{"compound": "Y2AuSi2", "space_group": "P4/mbm", "system": "(100) surface, 13.6 Å film", "method": "BLYP", "DOS near EF (about ±0.2 eV) [states/eV per atom]": 0.531}
{"compound": "BaMgCu2", "space_group": "R-3m", "method": "GGA-PBEsol", "DOS near EF (about ±0.2 eV) [states/eV per atom]": 0.565, "mean Fermi speed [10⁵ m/s]": 5.249, "Hill-averaged shear modulus GH [GPa]": 16.13, "polycrystalline Young's modulus (Hill) [GPa]": 42.71, "elastic stiffness constant C11 [GPa]": 78.62, "elastic stiffness constant C12 [GPa]": 43.89}
{"compound": "Rb2HgC4N4", "space_group": "I4_1/amd", "system": "neutral C-on-N antisite, 44 atoms/cell", "method": "GGA-PBEsol", "total spin magnetic moment of the cell [Bohr magnetons]": 1, "maximum atom-resolved spin moment [Bohr magnetons]": 0.188}
{"compound": "MgNiO3", "space_group": "Pnma", "method": "HSE", "calculated direct band gap [eV]": 1.207}
{"compound": "MgGa3", "space_group": "Pm-3m", "system": "(111)-oriented surface, film thickness 7.2 Å", "method": "HSE", "remark": "doubtful: it includes the strain energy of another functional's geometry", "surface energy per unit area [J/m2]": 0.55}
{"compound": "Mg2Pd3Sb", "system": "(11-20)-cut slab, around 9 Å in thickness, indices relative to the ordered structure's axes, outermost Mg exchanged for Li", "method": "r²SCAN", "vacuum work function [eV]": 4.25}
{"compound": "Y5Si3", "space_group": "P6_3/mcm", "system": "Nb dopant on a Si site, substituted fraction x = 1/12", "method": "HSE", "DOS near EF (about ±0.4 eV) [states/eV per atom]": 0.470}
{"compound": "2H-TaS2", "space_group": "P63/mmc", "system": "Te substituting for S, 1 in 16", "method": "DFT-LDA", "remark": "doubtful: it includes the strain energy of another functional's geometry", "substitution energy E_sub [eV]": 1.42}